Calculated properties

| formula | space group | functional | calculated band gap [eV] |
|---|---|---|---|
| AgCd11Zn4Te15F | Cm | HSEsol | 1.39 |
| KLi2O24Si8Ti4 | P-1 | DFT (r2SCAN) | 0.00 |
| In2MgN4Si | Pmn2_1 | hybrid DFT (HSE06) | 2.67 |
| Ge5O14Tl8 | R-3c | DFT (r2SCAN) | 2.49 |
| Mo4Na2O13 | P-1 | hybrid DFT (HSE06) | 3.36 |
| O12Ru2Sr7 | P2_12_12 | hybrid DFT (HSE06) | 2.50 |
| MnInO4F2 | Cmme | hybrid DFT (HSE06) | 3.31 |
| BaTe2Tl2 | R-3m | hybrid DFT (HSE06) | 1.78 |